the Σ3 (112)[1-10] symmetric tilt CSL boundary in CsCl-type IrAl with Ir substituted by Al (substituting on the most open Ir site, one antisite atom per 0.88 nm²) was studied in r²SCAN (remark: not checked against measurements), where its solute binding energy relative to a substitutional site in bulk IrAl, negative if bound equals 0.11 eV.